First-principles data

HISS gives H_i near the HfO2/GaAs(001) interface with Ga termination (4.4 Å into the amorphous HfO2 from interface 2, the lower cation-terminated (001) face of GaAs against HfO2, bonded to 1 O at charge +1, bonded to 2 Hf at charge -1) (remark: one site in one model; shallow levels aren't counted; includes a wider rearrangement of the stack) a stable charge state q for EF anywhere in the GaAs band gap of 1 e.
HSE06 gives a Ga dangling bond (backed by two As and one O) with added F near the interface of Al2O3 on Ga-terminated GaAs(001) (0.7 Å below interface 1 on the GaAs side, top Al2O3/cation-terminated GaAs(001) interface) (remark: one site in one model; shallow levels aren't counted; a lower structure may be missing; the passivant also bonds to other atoms) a stable charge state q for EF anywhere in the GaAs band gap of 0.00 e.